DFT results

- atomic C on the Al-terminated γ-TiAl(110) surface, indices of the four-atom cell, 1.5 C atoms/nm², most stable site: rev-vdW-DF2 largest displacement of a host atom 0.11 Å, strain energy of the host lattice 0.14 eV
- TS for inward diffusion of N into FM Ni(111), N coverage 2.1 atoms/nm², between the most stable surface site and the most stable subsurface site up to 2.15 Å deep: rev-vdW-DF2 largest displacement of a host atom 0.88 Å, strain energy of the host lattice 1.39 eV
- O incorporated interstitially just under the mixed Si–Ti termination of TiSi(210), axes b < c < a, the most weakly bound atom of an adsorbed layer of 5.1 O atoms/nm² (5 per cell), with the others left on the surface, most stable site 2.15 to 4.3 Å deep: rev-vdW-DF2 largest displacement of a host atom (in the cell, from all its O atoms together) 0.34 Å, strain energy of the host lattice (in the cell, from all its O atoms together) 1.65 eV
- N incorporated interstitially just under the mixed Ni–Si termination of NiSi(010), axis convention b < a < c, θ(N) = 1.7 nm⁻², preferred site 0–2.15 Å deep: rev-vdW-DF2 (remark: a host atom moved far off its site; metastable, as a structure with a displaced host atom lies lower) largest displacement of a host atom 1.48 Å, strain energy of the host lattice 2.19 eV
- atomic C on the Ni-terminated δ-Ni2Si(100) surface, cell axes with b < a < c, 1.9 C/nm², most stable site: rev-vdW-DF2 largest displacement of a host atom 0.47 Å, strain energy of the host lattice 0.35 eV
- transition state for sulfur diffusion into stepped iridium(211), θ_S = 1.4 atoms/nm², between the lowest energy minima in the depth ranges 0–2.15 Å and 2.15–4.3 Å: rev-vdW-DF2 (remark: the saddle leads to a state with a displaced host atom) largest displacement of a host atom 0.70 Å, strain energy of the host lattice 3.82 eV
- P absorbed interstitially just under the Si-terminated NbSi$_{2}$(10$\bar{1}$2) surface, 1.0 P/nm², most stable site at depth ≤ 2.15 Å: rev-vdW-DF2 (remark: a host atom moved far off its site; metastable, as a structure with a displaced host atom lies over 1 eV lower) largest displacement of a host atom 1.48 Å, strain energy of the host lattice 3.92 eV
- subsurface interstitial S under the Al-terminated Al3Ti(110) surface, 1.4 S atoms/nm², most stable site 2.15 to 5 Å deep: rev-vdW-DF2 (remark: metastable, as a structure with a displaced host atom lies over 1 eV lower) largest displacement of a host atom 0.48 Å, strain energy of the host lattice 2.31 eV
- saddle point for Cl migration into the Co/Si-terminated (110) surface of CoSi$_{2}$, Cl coverage 1.2 atoms/nm², between the most stable surface site and the most stable subsurface site up to 2.15 Å deep: rev-vdW-DF2 (remark: the saddle leads to a state with a displaced host atom) largest displacement of a host atom 0.81 Å, strain energy of the host lattice 3.69 eV
- S_ad on the (100) face of W, lowest-energy site at a coverage of 1.2 S/nm²: rev-vdW-DF2 largest displacement of a host atom 0.40 Å, strain energy of the host lattice 0.47 eV
- subsurface interstitial O under the Sc-terminated ScSi(010) surface, axes c < a < b, the most weakly bound atom of an adsorbed layer of 10.3 O atoms/nm² (6 per cell), with the others left on the surface, most stable site 2.15 to 4.3 Å deep: rev-vdW-DF2 (remark: a whole plane shifted sideways, so it may depend on the slab's size) largest displacement of a host atom (in the cell, from all its O atoms together) 0.95 Å, strain energy of the host lattice (in the cell, from all its O atoms together) 3.29 eV
- subsurface interstitial H under the Mo(111) surface, 1.9 H atoms/nm², most stable site 2.15 to 4.3 Å deep: rev-vdW-DF2 largest displacement of a host atom 0.11 Å, strain energy of the host lattice 0.20 eV
- interstitial hydrogen in the subsurface region of stepped Ru(10$\bar{1}$5), weakest-bound H at 9.9 atoms/nm² (10/cell), most stable subsurface site at depth ≤ 2.15 Å, others still adsorbed: rev-vdW-DF2 largest displacement of a host atom (in the cell, from all its H atoms together) 0.11 Å, strain energy of the host lattice (in the cell, from all its H atoms together) 0.31 eV
- interstitial O in the Cu(100) subsurface, 3 O adatoms per cell (5.1 nm⁻²), the most weakly bound one moved to its preferred site between 2.15 and 4.3 Å deep while the rest remain adsorbed: rev-vdW-DF2 largest displacement of a host atom (in the cell, from all its O atoms together) 0.64 Å, strain energy of the host lattice (in the cell, from all its O atoms together) 1.25 eV
- interstitial O in the subsurface of ferromagnetic Co(0001), 2 O adatoms per cell (4.2 nm⁻²), the most weakly bound one moved to its preferred site between 2.15 and 4.3 Å deep while the rest remain adsorbed: rev-vdW-DF2 largest displacement of a host atom (in the cell, from all its O atoms together) 0.22 Å, strain energy of the host lattice (in the cell, from all its O atoms together) 1.03 eV
- TS for inward diffusion of S at Si-terminated ZrSi$_{2}$(021), axes c < a < b, 1.6 S atoms/nm², between its most stable site up to 2.58 Å deep and that 2.58 to 5.16 Å deep: rev-vdW-DF2 (remark: the saddle leads to a state with a displaced host atom) largest displacement of a host atom 0.51 Å, strain energy of the host lattice 1.84 eV